Calculations on a freestanding sheet of Ge2SeTe (+0.5% biaxial strain in its plane) with r2SCAN+rVV10 (remark: doubtful) yield a conduction-band effective mass of 0.14 m_0.
With RPBE, we obtain for yttrium niobate [#13] a conduction-band effective mass of 2.28 m_0.
With r²SCAN, we obtain for Ga5PAs4 [#160] (+1.5% biaxial strain in the (0001) plane) a conduction-band effective mass of 0.07 m_0.
With r²SCAN, we obtain for HfGeSi2O8 [Immm] a conduction-band effective mass of 0.39 m_0.
Experimentally, unstrained WO3 (P21/c) has an electron mass of 0.9 m_e (298 K, approximate value). With GGA-PBE, we obtain for cubic tungsten(VI) oxide (+1.5% biaxial strain in the (110) plane, other dimensions held) (remark: doubtful) a conduction-band effective mass of 0.24 m_0.
Calculations on RuAsP [#31] with r²SCAN yield a conduction-band effective mass of 0.74 m_0.
With GGA-PBEsol, we obtain for yttrium orthoaluminate [#160] (remark: doubtful) a conduction-band effective mass of 0.71 m_0.
With GGA-PBEsol, we obtain for Te2Ta2O9 [#43] (on the lattice of Te2V2O9) a conduction-band effective mass of 0.73 m_0.